Simulation summary

Within r²SCAN, the recoil ejection of SiCl from the surface of Cl-terminated Si(111) (one Cl per surface Si atom) (kick 25° from the outward normal at a random open azimuth to the group SiCl as a whole, which has 3 Si-Si bonds to the surface and whose Si lies 2.06 Å below the highest atom, 1.15 nm² cell at 0 K) (remark: this method missed its lab check on differences between elements' cohesive energies) is found to have a frozen-atom removal energy (to take neutral SiCl far away with every atom frozen) of 6.14 eV. the reaction SiN* → N* + Si* on Co/Si-terminated CoSi(100) was studied in optB88-vdW//rev-vdW-DF2 (remark: not checked against measurements), where its reaction energy (each species adsorbed separately) equals 0.54 eV. Within HSE06-D3(BJ)//r2SCAN+rVV10, the ligand transfer F* + SiCl4 → Cl* + SiFCl3, which hands Cl to a top Al atom (originally bonded to 5 F) on amorphous form of AlF3 (lateral cell area of 1.39 nm²) (remark: r2SCAN+rVV10 missed its lab check on barriers; a higher saddle may lie on the way; one site of one small amorphous model; the barrier may be largely the molecule's release from another site) is found to have an activation barrier (from the adsorbed state) of 1.15 eV, a transition-state energy (relative to the separated reactants) of 0.41 eV, a reverse barrier (from the adsorbed products) of 1.12 eV and an overall barrier (largest rise from any state to a later one, desorption included) of 1.15 eV. Within HSE, a C interstitial in ordered Hf0.5Zr0.5O2 (Cmmm) (remark: a lower state may be missing; the host's gap may be too narrow; this method missed its lab check) is found to have a transition level above valence band (+4/-2) of 3.36 eV and a transition level below conduction band (+4/-2) of 1.95 eV. Within PBE0-D3(BJ), the gas-phase reaction Hf(OEt)4 + HF → HfF(OEt)3 + EtOH (remark: not checked against measurements; the reactants first form a complex; the barrier from the reactants' complex may be much higher) is found to have an activation enthalpy at 298 K (one step, from separated reactants) of -44.5 kJ/mol and an activation entropy at 298 K and 1 bar (one step, from separated reactants) of -167 J/(mol K). Within TASK, a stack of amorphous HfO2 on amorphous InGa3Zn2O8 (interface 1) (remark: one small model of the interface; the same calculation in HSE06 missed its lab check) is found to have a valence band offset (VBM of amorphous InGa3Zn2O8 less that of amorphous HfO2) of -0.42 eV and a conduction band offset (CBM of amorphous HfO2 less that of amorphous InGa3Zn2O8) of 3.03 eV. Within ωB97M-V//ωB97X-D3(BJ), the vapor-phase elimination of atomic Cl from NH2Cl to give NH2 (remark: not checked against measurements) is found to have a bond dissociation energy at 0 K of 2.61 eV. An O atom (bonded to 3 In and 1 Ga; 2.87 Å from the defect) at an O vacancy holding one H (charge +1; as H on metal; the missing O was bonded to 1 In, 1 Ga and 1 Zn; nearest metals Ga at 1.8 Å, In at 2.3 Å, Zn at 2.6 Å, Ga at 3.3 Å and Zn at 3.5 Å) in a-In–Ga–Zn–O with cation ratio In:Ga:Zn = 2:1:1 was studied in HSE06 on r2SCAN geometries (remark: such values missed their lab check; a learned potential made the glass), where its quadrupole coupling C_Q of ¹⁷O equals 1.93 MHz.